1. amorphous InGaZnO4 of low density (4.75 g/cm³), O atom (bonded to 2 In, 1 Ga and 1 Zn at 1.85 to 2.48 Å), defect-free, quenched sample 6: r2SCAN with semicore states (remark: such values missed their lab check; a learned potential made the glass) quadrupole coupling C_Q of ¹⁷O 3.02 MHz